the Σ35 (513)[11-2] symmetric tilt grain boundary in bcc W was studied in r²SCAN, where its minimum W-W distance equals 2.42 Å.